compound, space group, expt., method, remark, result
Al2Te2S, Cc, -, r2SCAN+rVV10, -, volume per atom 29.5 Å³/atom
Pr2Cd6O8(O2), Cmc21, -, r²SCAN, -, volume per atom 13.9 Å³/atom
W2O5, Pmma, -, r2SCAN+U, the magnetic order is undecided, magnetic moment per atom 0.28 Bohr magnetons per atom
Bi2O3, Cm, "Bi2O3 (monoclinic, P21/c): formation enthalpy = -574 kJ/mol (298 K)", r²SCAN, -, enthalpy of formation -1.24 eV per atom